DFT results

| Formula | Symmetry | System | Functional | Remark | Result |
|---|---|---|---|---|---|
| 2H-MoS2 | P63/mmc | B on Mo's site | DD-RSH-CAM | this method missed its lab check on levels | ZPL (e⁻ capture at q = 0) 1.13 eV; Franck–Condon relaxation energy on electron trapping by the 0 charge state 0.05 eV; Eem (radiative e⁻ capture, initial charge 0) 1.08 eV; emission FWHM at 300 K for electron capture in charge state 0 0.12 eV |
| rock-salt magnesium oxide | - | Li dopant on a Mg site (LiMg) | DD-RSH-CAM | a lower state may be missing; this method missed its lab check on levels | ZPL (e⁻ capture at q = 0) 6.66 eV; Franck–Condon relaxation energy on electron trapping by the 0 charge state 1.59 eV; average phonon energy for electron capture in charge state 0 68 meV; lower-bound Huang-Rhys factor for capture of an electron by the defect with charge 0 23.5; classical ΔEb for nonradiative electron capture at charge 0 4.05 eV; Eem (radiative e⁻ capture, initial charge 0) 5.07 eV |
| monoclinic Al7InN8 | No. 8 | C dopant on a N site (CN), ordered compound, not a random alloy, Wyckoff site 2a, 4 × Al at d_avg = 1.92 Å | HSE06 hybrid DFT | not checked against measurements | ZPL (e⁻ capture at q = 0) 2.99 eV; Franck–Condon relaxation energy on electron trapping by the 0 charge state 0.74 eV; average phonon energy for electron capture in charge state 0 75 meV; lower-bound Huang-Rhys factor for capture of an electron by the defect with charge 0 9.8; classical ΔEb for nonradiative electron capture at charge 0 1.71 eV; Eem (radiative e⁻ capture, initial charge 0) 2.25 eV |
| h-BN | P63/mmc | C on B's site | r2SCAN+rVV10 with HSE06 band edges | this method missed its lab check on levels | zero-phonon energy for hole capture at a centre of charge 0 3.47 eV; lattice relaxation energy for hole capture by the 0 charge state 0.34 eV; average phonon energy for hole capture in charge state 0 169 meV; lower bound to the Huang-Rhys S factor for hole capture at a centre in charge state 0 2.0; classical barrier for nonradiative hole capture in charge state 0 7.08 eV; emission FWHM at 300 K for hole capture in charge state 0 0.57 eV |
| tetragonal PbTiO3 | P4mm | Hf on Pb's site | r2SCAN with HSE06 band edges | - | zero-phonon energy for hole capture at a centre of charge +1 2.79 eV; lattice relaxation energy for hole capture by the +1 charge state 0.75 eV; average phonon energy for hole capture in charge state +1 79 meV; lower bound to the Huang-Rhys S factor for hole capture at a centre in charge state +1 9.4; classical barrier for nonradiative hole capture in charge state +1 1.40 eV; emission FWHM at 300 K for hole capture in charge state +1 0.60 eV |
| orthorhombic HfZrO4 (HZO) | No. 65 | Ge dopant on a Hf site (GeHf) | r2SCAN with HSE06 band edges | - | zero-phonon energy for hole capture at a centre of charge -2 3.39 eV; lattice relaxation energy for hole capture by the -2 charge state 1.19 eV; average phonon energy for hole capture in charge state -2 61 meV; lower bound to the Huang-Rhys S factor for hole capture at a centre in charge state -2 19.6; classical barrier for nonradiative hole capture in charge state -2 1.01 eV; emission FWHM at 300 K for hole capture in charge state -2 0.70 eV |
| t-hafnium oxide | - | Cr dopant on a Hf site (CrHf) | r2SCAN with HSE06 band edges | this method missed its lab check on levels | ZPL (e⁻ capture at q = 0) 3.88 eV; Franck–Condon relaxation energy on electron trapping by the 0 charge state 1.97 eV; average phonon energy for electron capture in charge state 0 55 meV; lower-bound Huang-Rhys factor for capture of an electron by the defect with charge 0 35.6; classical ΔEb for nonradiative electron capture at charge 0 0.46 eV; emission FWHM at 300 K for electron capture in charge state 0 0.88 eV |
| zinc-blende BP | F-43m | Mo on B's site | r2SCAN with HSE06 band edges | - | ZPL (e⁻ capture at q = +1) 1.12 eV; Franck–Condon relaxation energy on electron trapping by the +1 charge state 0.13 eV; average phonon energy for electron capture in charge state +1 66 meV; lower-bound Huang-Rhys factor for capture of an electron by the defect with charge +1 2.0; classical ΔEb for nonradiative electron capture at charge +1 1.83 eV; emission FWHM at 300 K for electron capture in charge state +1 0.24 eV |